First-principles data

Compound	Space group	System	Theory	Remark	Result
MgZn5O6	#156	substitutional silver on the zinc site (site 2 of 5), 1 in 15	r²SCAN	doubtful	total spin magnetic moment of the cell 0.360 μ_B; highest spin magnetic moment among all atomic sites 0.098 μ_B
GaAl6N7	#160	substitutional mercury on the aluminum site (site 4 of 6), 5.56% Hg	GGA-PBEsol	-	total spin magnetic moment of the cell 0.953 μ_B; highest spin magnetic moment among all atomic sites 0.186 μ_B
Li2MnCl4	#69	neutral antisite lithium on the manganese sublattice, 28-atom cell	revPBE	-	total spin magnetic moment of the cell 4.005 μ_B; highest spin magnetic moment among all atomic sites 4.554 μ_B
spinel Co3O4	-	neutral missing oxygen atom, 28-atom cell	AM05	doubtful	total spin magnetic moment of the cell 0.156 μ_B; highest spin magnetic moment among all atomic sites 2.159 μ_B
orthorhombic LaRhO3	-	substitutional strontium on the lanthanum site, 25% Sr	GGA-PBEsol	doubtful	total spin magnetic moment of the cell 0.173 μ_B; highest spin magnetic moment among all atomic sites 0.027 μ_B
baddeleyite (ZrO2)	-	substitutional tantalum on the zirconium site, 25% Ta	BLYP	doubtful	total spin magnetic moment of the cell 0.089 μ_B; highest spin magnetic moment among all atomic sites 0.042 μ_B
BeBr2	#15	substitutional silver on the beryllium site, 1 in 10	r²SCAN	-	total spin magnetic moment of the cell 1 μ_B; highest spin magnetic moment among all atomic sites 0.267 μ_B
willemite-II Si3N4	I-43d	C substituting for N, 1 in 16	GGA-PBE	doubtful	total spin magnetic moment of the cell 1 μ_B
In3GaSe3S	#156	substitutional zinc on the gallium site, 1 in 4	PBE+D3(BJ)	doubtful: the moment doesn't fit the electron count, so bands are partly filled on this k-mesh	total spin magnetic moment of the cell 0.555 μ_B; highest spin magnetic moment among all atomic sites 0.029 μ_B
CdS	R3m	N substituting for S (site 3 of 7), 4.76% N	LDA	doubtful	total spin magnetic moment of the cell 0.287 μ_B; highest spin magnetic moment among all atomic sites 0.100 μ_B
SiP2	Pbam	neutral Si vacancy (site 2 of 2), 48-atom cell	PBE+D3(BJ)	doubtful: the moment doesn't fit the electron count, so bands are partly filled on this k-mesh	total spin magnetic moment of the cell 0.673 μ_B; highest spin magnetic moment among all atomic sites 0.087 μ_B
InAlO3	#155	substitutional nitrogen on the oxygen site (4-fold site), 16.7% N	RPBE	-	total spin magnetic moment of the cell 1 μ_B; highest spin magnetic moment among all atomic sites 0.264 μ_B
antiferrodistortive SrTiO3	-	neutral missing oxygen atom (4-fold site), 40-atom cell	GGA-PBEsol	doubtful	total spin magnetic moment of the cell 0.399 μ_B; highest spin magnetic moment among all atomic sites 0.077 μ_B
Ga3Al2As5	P1	neutral As vacancy (site 1 of 5), 30-atom cell	GGA-PBEsol	doubtful: the moment doesn't fit the electron count, so bands are partly filled on this k-mesh	total spin magnetic moment of the cell 0.778 μ_B; highest spin magnetic moment among all atomic sites 0.051 μ_B
Sr2CaF6	#164	neutral missing strontium atom, 36-atom cell	LDA	-	total spin magnetic moment of the cell 2 μ_B; highest spin magnetic moment among all atomic sites 0.195 μ_B
RbSn2AsBr2	#187	substitutional sulfur on the bromine site, 1 in 8	GGA-PBE	doubtful	total spin magnetic moment of the cell 0.332 μ_B; highest spin magnetic moment among all atomic sites 0.021 μ_B